Calculated properties

When V2H (divanadium hydride) (#129) is calculated with PBE, the ΔE vs. competing phases is 9 meV/atom.